- K4CdAs2 (space group R-3m): PBEsol bulk modulus 16 GPa
- ZrOTe (space group P2_13): r²SCAN bulk modulus 117 GPa
- In4GaP2As3 (space group R3m): PBEsol bulk modulus 61 GPa
- Ga3Al2BAsSb5 (space group Cm): PET-OMat-S (machine-learned potential) bulk modulus 52 GPa